| crystal | space group | theory | result |
|---|---|---|---|
| Ba3TiS4O | R3m | TASK | effective mass of electrons 1.19 m0 |
| BaPd2Zn | R-3m | SevenNet-l3i5 (machine-learned potential) | cell volume per atom 24.4 Å^3/atom |